DFT results

Task: estimate the r2SCAN result for cubic BaO [F-43m].
Answer: ρ_calc 4.90 g/cc and cohesive energy (E_coh) 5.10 eV atom⁻¹
Measurements on BaO (Fm-3m) find a cohesive energy of 5.09 eV per atom (298.15 K, enthalpy of atomisation at 298 K). Measurements on BaO (rock salt, Fm-3m) find a density of 5.992 g/cm³ (298 K, X-ray density).